Computed values

We ran r2SCAN on monoclinic ZrTa$_7$C$_8$ [P2/m] (pressurized to 2.5 GPa) and found that its density of electronic states g(E) within roughly 0.4 eV on either side of the Fermi level is 0.298 states/eV per atom.

We ran r2SCAN+D3(BJ) on ReMo2WS8 [Cm] (-4.5% uniaxial strain along [010], other dimensions held) and found that its density of electronic states g(E) within roughly 0.4 eV on either side of the Fermi level is 0.196 states/eV per atom, its strain energy is 25.30 meV/atom and its axial stress under uniaxial loading (tensile positive) is -10.90 GPa.

We ran vdW-DF-C09 on simple cubic germanium [Pm$\bar{3}$m] and found that its density of electronic states g(E) within roughly 0.4 eV on either side of the Fermi level is 0.469 states/eV per atom and its highest Gamma-point phonon wavenumber of the calculated cell is 111.4 cm^-1.

We ran r2SCAN on monoclinic Ta$_5$NbN$_6$ [Cm] (pressurized to 10 GPa) and found that its density of electronic states g(E) within roughly 0.4 eV on either side of the Fermi level is 0.095 states/eV per atom.

We ran PBE on Sr2Hg2CTe [P-6] and found that its density of electronic states g(E) within roughly 0.4 eV on either side of the Fermi level is 0.284 states/eV per atom.

When orthorhombic CaZrRh$_2$In$_{10}$ [Pmmm] (-3.6% uniaxial deformation along [001], cell otherwise fixed) is calculated with WC, the density of electronic states g(E) within roughly 0.4 eV on either side of the Fermi level is 0.399 states/eV per atom.

When orthorhombic Ta$_2$NbMoSe$_8$ [Imm2] ((010) plane strained biaxially by +3.6%) is calculated with r2SCAN+rVV10 (remark: doubtful), the density of electronic states g(E) within roughly 0.4 eV on either side of the Fermi level is 0.561 states/eV per atom.

When monoclinic PtPdTeSe$_3$ [Pc] ((001)-plane biaxial strain: +3%, cell clamped out of plane) is calculated with LDA, the density of electronic states g(E) within roughly 0.4 eV on either side of the Fermi level is 0.259 states/eV per atom.

We ran rev-vdW-DF2 on hexagonal Zr$_5$CuSn$_3$ [P6$_3$/mcm] and found that its density of electronic states g(E) within roughly 0.4 eV on either side of the Fermi level is 0.799 states/eV per atom.

When trigonal ordered HfW$_{0.5}$Mo$_{1.5}$N$_3$ [P3m1] (pressurized to 2 GPa) is calculated with PBEsol, the density of electronic states g(E) within roughly 0.4 eV on either side of the Fermi level is 0.349 states/eV per atom.

When orthorhombic MnTe (manganese(II) telluride) [Cmcm] is calculated with r2SCAN, the density of electronic states g(E) within roughly 0.4 eV on either side of the Fermi level is 0.185 states/eV per atom and the maximum site-projected spin moment is 4.179 Bohr magnetons. In the lab, MnTe (NiAs type, P63/mmc) shows an ordered moment of 5 μB (for Mn).

We ran PBEsol on rhombohedral LiMn$_4$O$_8$ [R$\bar{3}$m] (uniaxial [0001] strain of +2%) (remark: doubtful) and found that its density of electronic states g(E) within roughly 0.4 eV on either side of the Fermi level is 0.311 states/eV per atom and its spin polarization around the Fermi energy is -98.78 %.

We ran PBEsol+SOC on rhombohedral Ga (gallium) [R$\bar{3}$m] and found that its density of electronic states g(E) within roughly 0.4 eV on either side of the Fermi level is 0.257 states/eV per atom.

We ran PBEsol+SOC on trigonal Pb$_3$C$_2$Ge [P3m1] (pressurized to 2 GPa) and found that its density of electronic states g(E) within roughly 0.4 eV on either side of the Fermi level is 0.249 states/eV per atom.

When hexagonal ordered Ta$_{0.5}$Nb$_{0.5}$InSe$_2$ [P$\bar{6}$m2] is calculated with PBE, the density of electronic states g(E) within roughly 0.4 eV on either side of the Fermi level is 0.382 states/eV per atom.

We ran optB88-vdW on rhombohedral RuMn$_3$S$_8$ [R$\bar{3}$] and found that its density of electronic states g(E) within roughly 0.4 eV on either side of the Fermi level is 0.437 states/eV per atom, its spin polarization around the Fermi energy is -92.28 % and its maximum site-projected spin moment is 1.093 Bohr magnetons.